Calculated properties

r²SCAN run on TiCoPtAl in Pmma finished: mean atomic volume = 14 Å³ per atom